We ran EAM (force field) on an Au(111) slab (21.2 Å thick film) and found that its surface energy is 1.2 J/m2. In the lab, Au (Fm-3m) shows a mean surface energy of 1.35 J/m² (solid-vapor interface).

When ordered In₀.₅Al₀.₅N in P3m1 is calculated with PBEsol, the unit cell dimension a is 3.314 Å and the cell length c is 16.24 Å.

We ran PBEsol on a free-standing 2D crystal of ScSbSTe₂ in R3m (thickness of 3 layers) and found that its electronic density of states at the Fermi level N(EF) is 0.213 states/eV per atom.

When VHfO₄ in Pmn2₁ is calculated with r²SCAN, the theoretical maximum bandgap in the neighbourhood of the Fermi energy is 0.724 eV and the theoretical gap between the highest occupied and lowest unoccupied levels is 0.724 eV.

When ordered Sn₀.₅Ge₀.₅Se in Pmn2₁ is calculated with rev-vdW-DF2, the E_form is -0.4 eV atom⁻¹.

We ran PBE on an InAuTe₂(11-20) slab in R3m (4.6 Å thick film) and found that its theoretical band-gap energy is 1.5 eV.

When ordered K₀.₅Na₀.₅NbO₃ in R3 is calculated with PBE, the atomic volume is 14 Å³/atom.

When a free-standing 2D crystal of ZrYCl₂ in R3m (1L) is calculated with optB88-vdW, the N(E) within ~0.2 eV of EF is 0.917 states/eV per atom.

We ran PET-OMat-S (machine-learned potential) on a Cd dopant on an Y site (Cd_Y) in Y₂EuSe₄ in I-42d (site fraction 1/8) and found that its ΔE_sub is 3.3 eV.

We ran HSE06@PBE on a Cs₃BrI₂(110) slab in P4/mmm (12.5 Å thick film) and found that its ionization potential is 5.7 eV.

We ran PET-OMat-S+D3(BJ) (machine-learned potential) on a neutral Si-site vacancy (V_Si) in ordered Ge₁.₅Si₁.₅N₄ in R3 (vs. pure elements, 28 atoms/cell) and found that its formation energy is 10.1 eV.

We ran PBEsol on a film with its surfaces parallel to the (001) planes of PtZn (thickness of about 7 Å, with substitution of the outermost Pt by Cd) and found that its work function φ is 4.3 eV.

We ran PBE+D3 on the (110) surface of B2 MgAu in Pm-3m (11.5 Å film) and found that its work function φ is 4.2 eV.

We ran HSE06@PBE on a film with its surfaces parallel to the (111) planes of Ag₂O (thickness of about 8 Å, with substitution of the outermost O by Se) and found that its ionization potential is 6.1 eV.

When an In dopant on a Sn site (In_Sn) in stannite-type SnZnCu₂S₄ (site fraction 1/4) is calculated with PBEsol, the unit cell dimension a is 5.370 Å, the cell length c is 10.81 Å, the ⟨d⟩ from the doped site to its 4 NNs is 2.461 Å and the relative variation of the volume per atom is -0.111 %.

When a Sn₂F₃I(110) slab in Cmcm (12.2 Å thick film) is calculated with PBEsol, the average nearest-neighbor distance is 2.348 Å, the z_max − z_min of the slab's atomic positions is 11.19 Å and the separation of the closest pair of atoms is 2.131 Å.

When a neutral Se-site vacancy (V_Se) in wurtzite CdSe in P6₃mc (36-atom supercell, Cd-rich conditions) is calculated with PBEsol, the formation energy is 1.5 eV.

When a C dopant on a N site (C_N) (site 6 of 6) in AlGa₃In₂N₆ in P3m1 (site fraction 1/24) is calculated with PBEsol, the ΔE_sub is 3.4 eV.

When Cu4BiAsP2S4 in Pm is calculated with PBE, the N(E) within ~0.4 eV of EF is 0.120 states/eV per atom.

When an anatase-type ZrO₂(001) slab in I4₁/amd (13.3 Å thick film) is calculated with PBEsol, the ionization potential is 6.0 eV.

When a neutral Ga-site vacancy (v_Ga) in VGaMg₂P₄ in I-4 (periodic cell with 32 atoms) is calculated with PBEsol, the average outward displacement of the defect's nearest neighbors is -0.672 Å and the maximum host-atom displacement is 1.440 Å.

We ran MACE-MPA-0 (machine-learned potential) on an IrRu(11-20) slab in P-6m2 (8.2 Å thick film) and found that its surface energy is 3.1 J/m2.

We ran MACE-MPA-0 (machine-learned potential) on NaLiTaNbO6 in R3 and found that its θD^el is 460.8 K.

When an Y dopant on a Sc site (Y_Sc) in cubic Laves phase Fe₂Sc (site fraction 1/8) is calculated with PBE, the unit cell dimension a is 7.010 Å, the ⟨d⟩ from the doped site to its 16 NNs is 2.970 Å and the relative variation of the volume per atom is 1.655 %.